| Compound | Symmetry | System | Functional | Remark | Result |
|---|---|---|---|---|---|
| PtWSe4 | R-3m, rhombohedral | - | HSE06 | - | density of states within about 0.2 eV of the Fermi energy 0.118 states/eV per atom |
| Cr2TiTe2Se2 | Cm | -1.5% uniaxial strain along [100], other dimensions held | r2SCAN | - | density of states within about 0.2 eV of the Fermi energy 0.325 states/eV per atom; spin polarization around the Fermi energy 46.45 %; largest local magnetic moment (spin contribution) 3.211 Bohr magnetons |
| TaVCo2 | P21/m | at 12 GPa | LDA | - | density of states within about 0.2 eV of the Fermi energy 0.868 states/eV per atom |
| Pt2Ni3B2 | C2/m | at 1.5 GPa | PBEsol | - | density of states within about 0.2 eV of the Fermi energy 0.489 states/eV per atom |
| MgTaPd6 | P4/mmm, tetragonal | - | rev-vdW-DF2 | - | density of states within about 0.2 eV of the Fermi energy 0.488 states/eV per atom |
| BaIrIn2 | Cmcm, orthorhombic | +1% biaxial strain in the (001) plane | LDA | - | density of states within about 0.2 eV of the Fermi energy 0.530 states/eV per atom |
| Ti2MnIr2PdMg2 | P-4m2, tetragonal | - | r2SCAN | - | density of states within about 0.2 eV of the Fermi energy 0.660 states/eV per atom; spin polarization around the Fermi energy -21.38 %; largest local magnetic moment (spin contribution) 3.738 Bohr magnetons |
| Pd2In | C2/m, monoclinic | - | r²SCAN+SOC | - | density of states within about 0.2 eV of the Fermi energy 0.281 states/eV per atom |
| Sc2AlInTe6 | Cm, monoclinic | - | MS1 | - | density of states within about 0.2 eV of the Fermi energy 0.080 states/eV per atom |
| Ba2SrRhSe6 | Fm-3m | - | LAK | - | density of states within about 0.2 eV of the Fermi energy 0.910 states/eV per atom; spin polarization around the Fermi energy -67.64 %; largest local magnetic moment (spin contribution) 0.377 Bohr magnetons |
| kotulskite (PdTe) | P63/mmc | - | HSE06 | - | density of states within about 0.2 eV of the Fermi energy 0.451 states/eV per atom; average electron speed at the Fermi level 5.509 10⁵ m/s |
| NiPd2Sn4 | Cm | -1.5% biaxial strain in the (010) plane | r2SCAN | - | density of states within about 0.2 eV of the Fermi energy 0.367 states/eV per atom; strain energy Es 3.998 meV per atom; half-trace of the in-plane stress tensor (compression negative) -2.239 GPa |
| FeRu5Si4 | P4/mmm, tetragonal | - | HSE06 | not the ground state; doubtful | density of states within about 0.2 eV of the Fermi energy 0.166 states/eV per atom |
| Cr3Co4 | I4/mmm, tetragonal | - | optPBE-vdW | - | density of states within about 0.2 eV of the Fermi energy 1.514 states/eV per atom; spin polarization around the Fermi energy -29.93 %; largest local magnetic moment (spin contribution) 1.364 Bohr magnetons |
| Zr2RuPt3Si4 | P-4m2, tetragonal | at 20 GPa | r²SCAN+rVV10 | - | density of states within about 0.2 eV of the Fermi energy 0.317 states/eV per atom |
| V2ClI5 | Amm2 | - | r²SCAN+rVV10 | - | density of states within about 0.2 eV of the Fermi energy 0.605 states/eV per atom; spin polarization around the Fermi energy 99.82 %; largest local magnetic moment (spin contribution) 2.027 Bohr magnetons |
| Hf2SnS4Te2 | P3m1 | -1.6% biaxial strain in the (0001) plane | r²SCAN+D3(BJ) | - | density of states within about 0.2 eV of the Fermi energy 0.227 states/eV per atom; strain energy Es 6.111 meV per atom; half-trace of the in-plane stress tensor (compression negative) -2.400 GPa |
| Fe4CoAl2 | R-3m | on the lattice of Fe4CoGa2 | r2SCAN | - | density of states within about 0.2 eV of the Fermi energy 0.622 states/eV per atom; spin polarization around the Fermi energy -36.52 %; largest local magnetic moment (spin contribution) 2.584 Bohr magnetons |
| Hf2CrMn3 | R-3m, rhombohedral | - | AM05 | - | density of states within about 0.2 eV of the Fermi energy 0.983 states/eV per atom; spin polarization around the Fermi energy 35.64 %; largest local magnetic moment (spin contribution) 0.915 Bohr magnetons |
| FeHgO | C2/m | no spin | r2SCAN | - | density of states within about 0.2 eV of the Fermi energy 0.773 states/eV per atom |
| Ta2Se3 | P2_1/m, monoclinic | +1.5% biaxial strain in the (100) plane, other dimensions held | AM05 | - | density of states within about 0.2 eV of the Fermi energy 0.470 states/eV per atom |
| Y3Co2Zn4 | P-6, hexagonal | - | r²SCAN+rVV10 | - | density of states within about 0.2 eV of the Fermi energy 0.754 states/eV per atom |
| Pt4Ni2Pd3 | Immm, orthorhombic | - | PBEsol | - | density of states within about 0.2 eV of the Fermi energy 1.617 states/eV per atom; spin polarization around the Fermi energy -46.28 %; largest local magnetic moment (spin contribution) 0.822 Bohr magnetons |
| MnNi6Ga | P-6m2, hexagonal | - | HISS | - | density of states within about 0.2 eV of the Fermi energy 0.328 states/eV per atom; spin polarization around the Fermi energy -28.91 %; largest local magnetic moment (spin contribution) 4.203 Bohr magnetons |